rev-vdW-DF2 on r²SCAN+rVV10 geometries predicts that single Cd atom on free-standing ML 1H-WSe2 with an in-plane Se divacancy, both vacancies in the top face at adjacent sites (remark: the same calculation in r2SCAN+rVV10 missed its lab check) has a binding energy (at its deepest site, against the free atom, positive if bound) of -0.03 eV, an energy relative to the free atom (at the transition state for passing through) of 4.03 eV, an energy relative to an adatom on the pristine sheet (at its deepest site) of 0.19 eV and an energy relative to an adatom on the pristine sheet (at the transition state for passing through) of 4.19 eV.
PBEsol on rescaled r²SCAN geometries predicts that the Mn-Si pair (Mn on Cu's site and Si on Cu's site) in Cu in Fm-3m (108-site supercell, 3.59 Å apart, on lattice sites 3.57 Å apart, sharing 4 host neighbours) (remark: the same calculation in r2SCAN missed its lab check on indium's pairs in Cu and Ag) has a binding energy (positive if they attract) of -0.005 eV.
PBEsol on rescaled r²SCAN geometries gives the Mn-Mn pair (Mn on Al's site) in RuAl in Pm-3m (CsCl type structure, 108-site supercell) (remark: not checked against measurements; the lone Mn would take another site where the host is poor in Ru) a binding energy (of the most stable configuration found, positive if they attract) of 0.006 eV.
PBEsol on rescaled r²SCAN geometries gives the substitutional-interstitial Mg-C pair (Mg on the Ru site) in ruthenium in P63/mmc, no. 194 (96-site supercell, pair separation 4.51 Å, 1 common host neighbor, C coordinated by 6 Ru) (remark: not checked against measurements; the interaction reaches far, so further shells and periodic images may matter) a binding energy (positive if they attract) of 0.068 eV.